First-principles data

compound	symmetry	case	method	result
Cs4Ga2H8ClF	I4/mmm	-	PBEsol+D3	formation energy from the elements -0.70 eV/atom
Zr$_{3}$GeSi	C2/m	neutral $\mathrm{V_{Zr}}$ (next to 2 Ge and 4 Si), 30 atoms per supercell	r2SCAN	mean outward NN displacement Δr around the defect -0.021 Å; maximum displacement of a host atom from its unrelaxed position 0.101 Å
Mg$_{2}$YAs$_{2}$ (11$\bar{2}$0)	P$\bar{3}$m1	10.7 Å thick film	PBEsol	work function Φ 3.39 eV
FrAgS (100)	Cmcm	10.7 Å thick film	r2SCAN	E$_{vac}$ − E$_{VBM}$ 4.25 eV